1. H/Si(100)-(2×1) (two H per dimer, one on each atom), one impact of a neutral 25 eV H atom, incident along the normal, on a line that passes 1.92 Å from Si 1.2 Å below the top and 0.14 Å from Si 2.5 Å below the top, slab at 0 K, at the moment of the greatest force on the projectile: PBEsol on r²SCAN geometries (remark: not checked against measurements; the pseudopotentials make the closest collision's repulsion too low; one trajectory, not a mean) P.E. w.r.t. the resting slab and a non-interacting projectile 22.57 eV
2. bare TiN(100), one impact of a neutral 25 eV Cl atom, incident along the normal, aimed at a point 0.1 Å from the highest Ti atom, on a line that passes 0.10 Å from Ti 0.2 Å below the top and 0.10 Å from N 2.2 Å below the top, slab at 0 K, at the moment of the greatest force on the projectile: PBEsol on r²SCAN geometries (remark: not checked against measurements; one trajectory, not a mean) P.E. w.r.t. the resting slab and a non-interacting projectile 15.60 eV
3. rearranged form of amorphous Al2O3 with F, one impact of a neutral 35 eV Ar atom, incident along the normal, aimed at a point 0.1 Å from the middle of the widest gap between the top atoms, on a line that passes 0.39 Å from Al 1.4 Å below the top and 1.55 Å from O 0.9 Å below the top, slab at 0 K, at the moment of the greatest force on the projectile: r²SCAN+rVV10 on r²SCAN geometries (remark: not checked against measurements; one trajectory, not a mean; a learned potential made the glass) P.E. w.r.t. the resting slab and a non-interacting projectile 18.40 eV
4. pristine copper (100) surface, one impact of a neutral 25 eV Ar atom, incident along the normal, on a line that passes 0.95 Å from Cu at the top and 1.75 Å from Cu at the top, slab at 0 K, at the moment of the greatest force on the projectile: DFT (r2SCAN) (remark: not checked against measurements; one trajectory, not a mean) P.E. w.r.t. the resting slab and a non-interacting projectile 11.96 eV
5. uncovered (-111) face of HfO2 in the monoclinic phase, one impact of a neutral 50 eV Kr atom, incident along the normal, aimed at a point 0.1 Å from the highest Hf atom, on a line that passes 1.69 Å from O at the top and 0.10 Å from Hf 0.9 Å below the top, slab at 0 K, at the moment of the greatest force on the projectile: RPBE on r²SCAN geometries (remark: not checked against measurements; one trajectory, not a mean) P.E. w.r.t. the resting slab and a non-interacting projectile 36.62 eV
6. hydroxylated α-cristobalite SiO2(101) surface (4.9 ≡Si–OH per nm²) with HF added at 2.5 per nm², one impact of a neutral 50 eV Ar atom, incident along the normal, on a line that passes 1.30 Å from O 1.1 Å below the top and 0.26 Å from Si 2.1 Å below the top, slab at 0 K, at the moment of the greatest force on the projectile: RPBE on r²SCAN geometries (remark: not checked against measurements; one trajectory, not a mean) P.E. w.r.t. the resting slab and a non-interacting projectile 26.89 eV
7. GaN(0001) covered with ¾ Cl per top-layer Ga, one impact of a neutral 25 eV Ar atom, incident along the normal, aimed at a point 0.1 Å from the highest atom, which is Cl, on a line that passes 0.13 Å from Cl 2.1 Å above the top and 0.40 Å from Ga at the top, slab at 0 K, at the moment of the greatest force on the projectile: DFT (r2SCAN) (remark: not checked against measurements; one trajectory, not a mean) P.E. w.r.t. the resting slab and a non-interacting projectile 13.47 eV
8. pristine ruthenium (0001) surface, one impact of a neutral 5 eV H atom, incident along the normal, on a line that passes 0.77 Å from Ru at the top and 1.30 Å from Ru 2.0 Å below the top, slab at 0 K, at the moment of the greatest force on the projectile: r²SCAN+rVV10 on r²SCAN geometries (remark: not checked against measurements; one trajectory, not a mean; leaves out the loss to the electrons, which may be larger) P.E. w.r.t. the resting slab and a non-interacting projectile 2.05 eV
9. uncovered (-111) face of ZrO2 in the monoclinic phase, one impact of a neutral 25 eV Ar atom, incident along the normal, aimed at a point 0.1 Å from the highest Zr atom, on a line that passes 1.71 Å from O at the top and 0.10 Å from Zr 0.9 Å below the top, slab at 0 K, at the moment of the greatest force on the projectile: PBEsol on r²SCAN geometries (remark: not checked against measurements; one trajectory, not a mean) P.E. w.r.t. the resting slab and a non-interacting projectile 17.28 eV
10. self-supported h-BN sheet one atomic layer thick, one impact of a neutral 25 eV Xe atom, incident along the normal, aimed at a point 0.1 Å from the highest B atom, on a line that passes 0.10 Å from B at the top and 1.38 Å from N at the top, slab at 0 K, at the moment of the greatest force on the projectile: RPBE on r²SCAN geometries (remark: not checked against measurements; one trajectory, not a mean) P.E. w.r.t. the resting slab and a non-interacting projectile 8.74 eV
11. a-Si3N4 with F and NH (rearranged structure), one impact of a neutral 50 eV Ar atom, incident at 75° from the normal, on a line that passes 0.80 Å from H 0.7 Å above the top and 1.53 Å from N at the top, slab at 0 K, at the moment of the greatest force on the projectile: PBEsol on r²SCAN geometries (remark: not checked against measurements; one trajectory, not a mean; a learned potential made the glass) P.E. w.r.t. the resting slab and a non-interacting projectile 12.34 eV
12. clean (100) surface of MgO, one impact of a neutral 50 eV Ar atom, incident along the normal, aimed at a point 0.1 Å from the highest Mg atom, on a line that passes 0.10 Å from Mg at the top and 0.09 Å from O 2.1 Å below the top, slab at 0 K, at the moment of the greatest force on the projectile: PBEsol on r²SCAN geometries (remark: not checked against measurements; one trajectory, not a mean) P.E. w.r.t. the resting slab and a non-interacting projectile 20.87 eV